r2SCAN meta-GGA predicts that Ti4SiN3 [P63/mmc] (face: (0 0 1), rich: N) has an E_surf of the energetically preferred (001) termination in the N-rich limit of 2.24 J/m2 and a work function of the energetically preferred (001) termination in the nitrogen-rich limit of 5.18 eV.